First-principles data

| Compound | Space group | Theory | Remark | Heat of formation [eV/atom] |
|---|---|---|---|---|
| WS3 | P4/nmm | PBEsol | - | -0.06 |
| titanium tantalum niobium nitride TiTaNb4N6 | P3m1 | PET-OMat-S (machine-learned potential) | - | -1.06 |
| intermetallic Nb3Mn2Al13 | Cmmm | PBE | - | -0.35 |
| In4Ga2NSb5 | P3m1 | MACE-MPA-0 (machine-learned potential) | - | 0.03 |
| CoPtPdNi | Pmmm | PBEsol | - | -0.01 |
| scandium lead niobium oxide ScPb2NbO6 | Pmm2 | r²SCAN | doubtful: it includes the strain energy of another functional's geometry | -2.50 |
| strontium titanium zirconium oxide Sr2TiZrO6 | I4/m | SevenNet-0+D3(BJ) (machine-learned potential) | - | -3.31 |
| CaCr2PAs | I4mm | PW91 | doubtful: it includes the strain energy of another functional's geometry | -0.52 |